Simulation summary

Calculations on ScInGaTiO6 in R3 with mBEEF (remark: doubtful: it includes the strain energy of another functional's geometry) yield a formation energy of -2.6 eV per atom.